1. In diffusion along the coincidence interface of Cu(111) with β-Si3N4(0001), coincidence-site match of 9:1 surface cells, θ = 0°, Si3N4 strain -0.3%, -0.3%: r²SCAN (remark: this method missed its lab check; an idealized interface) energy of the segregated solute minus that at its most stable site in bulk Cu -0.41 eV
2. 5-atom Co cluster on the bare α-MoO3(010) surface, most stable structure located, not reacted with the substrate: rev-vdW-DF2 (remark: the same calculation in r2SCAN+rVV10 missed its lab check; an atom lies within the surface; the flat form isn't level) energy per metal atom referenced to the bulk phase of the metal 1.12 eV, cohesive energy per atom of the adsorbed cluster, including its bonding to the surface, vs. free atoms (positive = bound) 4.05 eV, fragmentation energy into adsorbed clusters of 3 and 2 atoms 0.17 eV
3. GeSi3 [P-4m2], Mg on Si's site, an ordered alloy, on the 2g site with 2 Si + 2 Ge neighbours at a mean 2.38 Å: HSE06 distance between Mg and its nearest neighbor Si in the -1 charge state 2.50 Å, magnesium displacement from the lattice site in the -1 charge state 0.04 Å, distance between Mg and its nearest neighbor Ge in the -2 charge state 2.50 Å, magnesium displacement from the lattice site in the -2 charge state 0.02 Å
4. luzonite Ga3AlAs4 [P-43m], Sc on Al's site, an ordered alloy: DD-RSH-CAM distance between Sc and its nearest neighbor As in the 0 charge state 2.60 Å, scandium displacement from the lattice site in the 0 charge state 0.02 Å
5. aqueous Si-Ge scission with HF as the etching species (Si(OH)3-Ge(SiH3)3 cluster for SiGe), 3 extra explicit H2O, [etchant] = 1 M, associative pathway: ωB97M-V/C-PCM//B3LYP-D4 (remark: this method missed its lab check; the change with temperature is unreliable; ωB97M-V's barriers for Ge and SiGe are far above those from measured etch rates) log10 of the per-bond transition state theory rate in s⁻¹ at 80 °C in 1 M etchant 1.6
6. vacancy-containing ZrO2, antipolar o-phase (Pbca), 3.12% of O lattice sites unoccupied without compensation, epitaxially constrained to the polar phase's 0% biaxially strained (001) plane, in its own most stable orientation, Zr32O62 cell: PBEsol (remark: not checked against measurements) shortest cell edge in the pseudocubic setting 5.020 Å, intermediate pseudocubic lattice parameter 5.052 Å, largest pseudocubic lattice parameter 5.254 Å
7. amorphous In-Ga-Zn-O (In:Ga:Zn = 2:1:3), In atom (with a share of the trapped electrons; neighbours O at 2.08, 2.19, 2.25 and 2.64 Å; nearest metal Ga at 2.58 Å; 3.75 Å from the defect) at interstitial H (charge -1; as a hydroxyl; nearest metals Zn at 2.4 Å, Ga at 2.5 Å, Ga at 2.5 Å, Ga at 2.6 Å and Zn at 3.3 Å): LAK on r²SCAN geometries (remark: such values missed their lab check, which had only other elements; a learned potential made the glass; metals trap two of the electrons, and in HSE06 such forms are almost never as stable as charge +1; includes a lasting rearrangement of the glass) QCC C_Q for In-115 -482 MHz, EFG tensor asymmetry 0.42
8. SiMe3(NHSiMe3) adsorbed on α-cristobalite SiO2(101) with 4.9 F per nm², coverage 0.61 per nm², intact: RPBE-D3//r²SCAN+rVV10 (remark: not checked against measurements) E_slab+ads − E_slab − E_ads,free -0.56 eV
9. Si(110) slab with H atoms on the remaining surface sites, band of the bend of SiH bonded to three Si (4 modes per cell) beside the reacting site before the step Si2H6(g) → SiH3* + SiH3* (at two bonded surface atoms (bare Ge and bare Ge)), computational cell 1.3 nm² in area: r²SCAN+rVV10 lower end of the band's harmonic frequency range 617 1/cm, highest harmonic frequency in the band 635 1/cm
10. interstitial O near the interface of amorphous SiO2 on amorphous InGaZnO4, 4.7 Å into the amorphous InGaZnO4 from interface 1, bonded to 1 In + 1 O + 1 Zn at charge +2, bonded to 1 Ga + 1 In + 1 Zn at charge -2: HISS (remark: one site in one model; not converged with the cell's size; its depth differs with its charge; the same calculation in HSE06 missed its lab check) defect effective U parameter centered on charge state +1 -0.05 eV, defect effective U parameter centered on charge state 0 1.58 eV
11. bare GaN(10-10), band of the antisymmetric N-C stretch of CH3 bonded to N (mixed with the rock of CH3 bonded to N; the lower in wavenumber of 2 such; 3 modes per cell) at the reacting site after the step Hf(NMe2)4 → Hf(NMe2)3* + NMe2*, 1.0 nm² cell: r²SCAN+rVV10 (remark: not checked against measurements; the product may have lower forms) out-of-plane IR intensity per cell 0.2 km/mol
12. outward chlorine transport at the (0001)-oriented titanium surface, 1.9 Cl atoms/nm², from the lowest-energy site at a depth of 2.15–4.3 Å to the lowest-energy site within 2.15 Å below the surface: rev-vdW-DF2 (remark: not checked against measurements; magnetic, but relaxed without spin; a whole plane shifted sideways, so it may depend on the slab's size; not the effective barrier, as the route passes a lower minimum that would trap the atom) energy of the saddle point relative to the starting site, without zero-point energy 1.61 eV
13. H-terminated 4H-SiC(000-1) (one H per top C atom) after adsorption of 2.0 HF per nm², periodic surface cell, 0.98 nm² in area: r²SCAN+rVV10 (remark: a rebuilt layer, which a real surface needn't reach; on the hexagonally stacked one of this polytype's two terraces; this method missed its lab check on level shifts) ΔV_vac relative to the unmodified surface, referenced to the bulk-like potential in the slab interior 1.02 eV
14. (10-10) surface of β-Si3N4 bearing 4.5 NH2 and 4.5 NH per nm², recoil ejection of N from the surface, N atom 2.70 Å below the topmost atom, with 3 N-Si bonds to the surface, recoil along the outward surface normal, 1.32 nm² cell, 0 K: r²SCAN mean N-Si bond length between it and the substrate before the kick 1.73 Å, initial Bader charge of the N recoil atom -2.31 e, average Bader charge on the bonded Si neighbours prior to recoil 3.08 e
15. glassy SnO2, one triplet O2 molecule, at one cell's bottleneck, in a ring of 6 Sn and 6 O atoms, centred 1.28 Å from the nearest atom of the undisturbed glass, closest contact O to O 2.15 Å, at the transition state: r²SCAN+rVV10 (remark: a learned potential made the glass; bonds of the glass change; the search can miss sites where the gas takes an electron or reacts; a lower path may be missing; the top is approximate, as no saddle converged) ω_harm of the guest (highest mode, fixed host) 1390 1/cm, 2nd highest harmonic vibrational wavenumber of the guest in the rigid glass 480 1/cm, rigid-host harmonic frequency ω of guest mode 3 (in descending order of frequency) 370 1/cm, 4th largest harmonic wavenumber of the guest species with the host immobilized 290 1/cm, 5th largest harmonic wavenumber of the guest species with the host immobilized 220 1/cm
16. the reaction AlH(CH3)Cl* → AlH(CH3)* + Cl* on Al/Ru-terminated RuAl(110): RPBE//rev-vdW-DF2 (remark: this method puts whole depositions too far uphill) reaction energy relative to isolated adsorbed species, without coadsorbate interactions -0.07 eV
17. SnF4(001), reaction Sn(THF)* + 4 F* → Sn vacancy + SnF4(THF)(g) at a top Sn atom (originally bonded to 6 F), 1.65 nm² cell: RPBE//r²SCAN+rVV10 (remark: not checked against measurements) etch product desorption energy 1.71 eV
18. added Mg atom in a-Ti35Al15N50, largest interstitial voids as initial sites, relaxed, arithmetic mean over sites: PBEsol on r²SCAN geometries (remark: the same calculation in r2SCAN missed its lab check; a learned potential made the glass; an estimate, as the glass settled further at some sites; single hops understate the barrier to diffusion) E_sol(TS) of the lowest-barrier hop, ref. bulk Mg 1.23 eV
19. aq. reaction producing SiH3(NH2) + Si(NH2)(OOH)(NHSiH3)2 from Si(NH2)(NHSiH3)3 + H2O2, in pure water, 1 M undissociated molecules, continuum solvation only: ωB97M-V/SMD//B3LYP-D4 (remark: checked against only a few measurements) Gibbs free energy change for the reaction at 25 °C -23.8 kJ/mol, ΔE_elec of reaction -17.8 kJ/mol
20. oxygen vacancy in amorphous InGaZnO4 (cooling rate 270 K/ps): HSE06 (remark: a learned potential made the glass; not checked against measurements) σ over sites of the lowest single-hop barrier for vacancy migration, charge +2 0.27 eV
21. amorphous In-Ga-Zn oxide (In:Ga:Zn = 1:2:1), Zn atom (bonded to 5 O; to 4 O without the defect; 2.57 Å from the defect) at interstitial H (charge -1; as a hydroxyl; nearest metals Zn at 2.3 Å, Zn at 2.4 Å, Zn at 2.6 Å, Ga at 2.8 Å and Ga at 3.5 Å): HSE06 on r²SCAN geometries (remark: such values missed their lab check; a learned potential made the glass; metals trap two of the electrons, and in HSE06 such forms are almost never as stable as charge +1; includes a lasting rearrangement of the glass) C_Q(⁶⁷Zn) -20.9 MHz
22. W2C [P-31m], vacancy-assisted La migration, occupying the W lattice site, associated with a missing W atom: optB86b-vdW on r²SCAN geometries (remark: the same calculation in r2SCAN missed its lab check) activation energy of diffusion at a fixed vacancy concentration 1.98 eV
23. F loss from SiHF* to give SiH* and F* on the Si-terminated (210) facet of HfSi (axis convention b < c < a): rev-vdW-DF2 (remark: not checked against measurements) reaction energy relative to isolated adsorbed species, without coadsorbate interactions -0.22 eV
24. zinc-blende ZnS [F-43m], Hf-for-Zn substitution: r²SCAN with HSE06 band edges (remark: such peaks were too low in GaN) PL peak position for radiative hole capture by the +1 charge state 1.84 eV